DFT results

DFT (PBE) run on Mn₃Ni₃Ge₂ [Amm2, no. 38] finished: average DOS within approximately ±0.2 eV of the Fermi level = 0.928 states/eV per atom, spin polarisation near the Fermi level = -10.27 %, maximum site-projected spin moment = 2.241 μB
RPBE+D3 run on CeZn₅ [P6/mmm, no. 191], ε_biax = -1.2% in the (11-20) plane (remark: doubtful) finished: average DOS within approximately ±0.2 eV of the Fermi level = 1.137 states/eV per atom, spin polarisation near the Fermi level = 58.78 %
vdW-DF2 run on face-centered cubic platinum finished: average DOS within approximately ±0.2 eV of the Fermi level = 2.183 states/eV per atom, average electron speed at the Fermi level = 3.421 10⁵ m/s, VRH shear modulus G = 27.21 GPa, aggregate Young's modulus Y (VRH) = 76.99 GPa, elastic stiffness constant C11 = 172.0 GPa, elastic stiffness constant C12 = 139.9 GPa; vs observed: shear modulus = 61 GPa (fcc), Young's modulus = 168 GPa (293 K), C11 = 347 GPa (fcc), C12 = 250.7 GPa (single crystal, 300 K)
DFT (PBE) run on AuCuSn₂ [P-3m1, no. 164], +3% axial strain in the [1-100] direction finished: average DOS within approximately ±0.2 eV of the Fermi level = 0.322 states/eV per atom
DFT (PBE) run on diamond cubic tin finished: average DOS within approximately ±0.2 eV of the Fermi level = 0.078 states/eV per atom, VRH shear modulus G = 20.82 GPa, aggregate Young's modulus Y (VRH) = 51.93 GPa, elastic stiffness constant C11 = 54.07 GPa, elastic stiffness constant C12 = 24.29 GPa, elastic stiffness constant C44 = 26.06 GPa; vs observed: C11 = 69 GPa (semiconducting form), C12 = 29 GPa (diamond), C44 = 36.2 GPa (gray tin, 300 K); Sn (I41/amd): shear modulus = 20 GPa; Sn (β, I41/amd): Young's modulus = 49.9 GPa (293 K)
PW91 run on MnNiAlSn [F-43m, no. 216], with the lattice vectors of MnNiGaSn finished: average DOS within approximately ±0.2 eV of the Fermi level = 0.582 states/eV per atom, average electron speed at the Fermi level = 3.502 10⁵ m/s, spin polarisation near the Fermi level = -28.40 %, maximum site-projected spin moment = 3.709 μB
DFT (PBE) run on RhHgPb₄ [I422, no. 97], -0.75% axial strain in the [100] direction finished: average DOS within approximately ±0.2 eV of the Fermi level = 0.592 states/eV per atom, strain energy per atom = 0.191 meV per atom, tension-positive uniaxial stress = -0.301 GPa
optB88-vdW run on CsCl-type VRu finished: average DOS within approximately ±0.2 eV of the Fermi level = 1.672 states/eV per atom, average electron speed at the Fermi level = 2.963 10⁵ m/s
DFT (PBE) run on L12 TaIr₃ finished: average DOS within approximately ±0.2 eV of the Fermi level = 0.373 states/eV per atom, average electron speed at the Fermi level = 5.906 10⁵ m/s
DFT-LDA run on BaHfZn₂ [P4/mmm, no. 123], -1% axial strain in the [110] direction finished: average DOS within approximately ±0.2 eV of the Fermi level = 0.641 states/eV per atom, average electron speed at the Fermi level = 4.035 10⁵ m/s
DFT-LDA run on V₂MnFe [P4/mmm, no. 123] finished: average DOS within approximately ±0.2 eV of the Fermi level = 1.110 states/eV per atom, average electron speed at the Fermi level = 2.259 10⁵ m/s, spin polarisation near the Fermi level = 22.89 %, maximum site-projected spin moment = 0.322 μB
DFT (PBE) run on Li₂I₃ [R-3c, no. 167] finished: average DOS within approximately ±0.2 eV of the Fermi level = 0.962 states/eV per atom